Calculated properties

a single gas-phase pair of neutral As and Hf atoms (lowest electronic state found, head-on collision, by centre-of-mass energy) was studied in scalar-relativistic CCSD(T) (remark: not checked against measurements; lacks spin-orbit coupling, which matters here), where its distance of closest approach (at 1 eV) equals 1.846 Å, its distance of closest approach (at 3 eV) equals 1.776 Å, its distance of closest approach (at 10 eV) equals 1.622 Å, its distance of closest approach (at 30 eV) equals 1.408 Å and its distance of closest approach (at 100 eV) equals 1.134 Å.